First-principles data

r²SCAN+rVV10 run on RbSnSe₂S (P1̄) finished: formation energy per atom = -0.81 eV atom⁻¹
r²SCAN run on MgHfZn17 (R3m) finished: N(EF) = 0.21 per eV per atom
r²SCAN run on Sc₈RhIn₃ (P6₃mc) finished: average Bader volume of Sc = 13.8 Å³, average Bader volume of Rh = 38.3 Å³, average Bader volume of In = 40.1 Å³
r²SCAN shifted to the HSE06 gap + SOC run on Ag₅BiSe₄ (Immm) finished: real part of the refractive index for E ∥ a at 589 nm = 3.93, refractive index n along [010] at λ = 589 nm = 3.89, n (E ∥ c, λ = 589 nm) = 3.41